- Ti2Si5 (Fddd): r2SCAN meta-GGA net magnetization 0.0 Bohr magnetons per atom
- SnNbF6 (P-1): r2SCAN+rVV10 volume 16 Å3/atom